DFT results

With B2GP-PLYP-D3(BJ)//ωB97X-D3(BJ), we obtain for the gas-phase dissociative ionization e⁻ + AlMe2(NH2) → AlMe2 + NH2⁺ + 2 e⁻ (remark: not checked against measurements) a 0 K thermochemical limit for the reaction of 15.73 eV.
With RPBE//r2SCAN+rVV10, we obtain for the reaction PH3(g) → PH2* + H* (dissociative adsorption) at two neighbouring atoms of a step's edge (bare C and bare C) on otherwise hydrogen-terminated 4H-SiC(0001) surface with steps one bilayer high (2.62 nm² cell) (remark: not checked against measurements) an E_ads before reaction (negative = bound) of -0.79 eV and an overall reaction energy, from the separated reactants to the product of -2.77 eV.